DFT results

* heavily beryllium-doped 3C-SiC (F-43m) with 1.56% silicon-site substitution (7.6×10²⁰ cm⁻³), neutral impurities periodically arranged on sites of 3m symmetry, undoped crystal's r2SCAN cell dimensions, no spin-orbit interaction: r2SCAN meta-GGA (remark: not checked against measurements; another form is close in energy, and other methods may prefer it) Be-projected weight of the conduction-band edge 0.3 %, minority-spin CBM minus majority-spin CBM 0.004 eV